Computed values

Q: What does HSE06 give for Mg6SbAsN2 in Fm-3m?
A: The calculated least direct gap is 1.92 eV.

Q: What does r2SCAN give for CrSnF7 in C2221?
A: The formation energy is -2.81 eV/atom.

Q: What does r²SCAN+rVV10 give for the (103) surface of MgAlTe2I in I-42d?
A: The surface energy is 0.46 J/m2.

Task: estimate the r2SCAN result for YZrRe4 in P63mc.
Answer: density 14.26 g/cm³, energy above competing phases 13 meV/atom, cohesive energy 6.97 eV/atom and states at Fermi level 0.87 per eV per atom

Task: estimate the r2SCAN result for L10 NiCu in P4/mmm.
Answer: mean energy of a set of vacancies 1.41 eV

Task: estimate the derived from HSE06, and from the study of doping limits (r²SCAN, against HSE06's band edges) result for MgAl2SiC3 in P63mc.
Answer: span between the two doping limits -0.53 eV

Q: What does r2SCAN give for GaZr2SbSe2 in P-4m2?
A: The volume is 20.6 Å³/atom.

Q: What does r2SCAN give for BaHSi2B2O8F in P1?
A: The hole self-trapping energy is 0.49 eV and the depth of the self-trapped hole's level is 1.82 eV.

Q: What does r2SCAN give for the (110) surface of Ca2PbSnSi2O10 in P-1?
A: The ionization energy is 6.94 eV.

Q: What does r²SCAN+rVV10 give for IrGe4As3 in P1?
A: The net magnetic moment is 0.00 μB/atom.

Q: What does r2SCAN give for TiNb15Co16Ge12Si4 in I-43m?
A: The net magnetic moment is 0.00 μB/atom.

Task: estimate the r²SCAN+U+rVV10 result for the (02-21) surface of LiNiF6 in R-3.
Answer: surface energy 0.38 J/m2

Q: What does RPBE give for the (101) surface of LuRuAl in Pnma?
A: The adsorption energy of N by RPBE is -0.89 eV.

Q: What does r2SCAN give for ordered Ga0.5Al1.5O3 in Ia-3?
A: The shear modulus is 127 GPa and the Young's modulus is 323 GPa.

Task: estimate the r2SCAN result for Ag2HgGeSeS3 in Cm.
Answer: binding energy of a hydrogen-like donor 6.6 meV, orbital radius of a hydrogen-like donor 75.1 Å and static permittivity that screens a point charge 14.6

Q: What does r2SCAN give for Zr5Si4 in Pnma?
A: The bulk modulus is 138 GPa.

Task: estimate the r2SCAN result for Sc5Zr3N8 in R-3m.
Answer: formation energy -2.13 eV/atom

Q: What does r²SCAN+rVV10 give for the (100) surface of SnS2 in Pnma?
A: The ionization energy is 6.74 eV.
Experimentally, SnS2 (P-3m1) has an ionisation energy of 6.44 eV (single crystal, 300 K, slight surface contamination, possible band bending, XPS).

Task: estimate the an independent-particle absorption spectrum (r²SCAN, shifted to HSE06's gap) result for Ag5CuV2O8 in P1 (gap: HSE06, wavelength: 589, thickness: 500).
Answer: calculated height of the onset of absorption above the band gap 0.41 eV, refractive index at 589 nm 2.68 and birefringence at 589 nm 0.216

Q: What does r2SCAN give for NaTa11B4Bi2 in Pmmm?
A: The shear modulus is 57 GPa and the Young's modulus is 148 GPa.

Q: What does r²SCAN+rVV10 give for KSr4GaAs2Te3 in P4_2/m?
A: The formation energy is -1.45 eV/atom.

Q: What does r2SCAN give for the (001) surface of ReAlGe in I4mm (remark: may be polar)?
A: The surface energy is 2.06 J/m2.

Task: estimate the r2SCAN result for KLi5Nb6O12 in P-3m1.
Answer: bulk modulus 164 GPa

Q: What does r2SCAN give for RaYPd4Ge2Si2 in P4/mmm?
A: The formation energy is -0.77 eV/atom.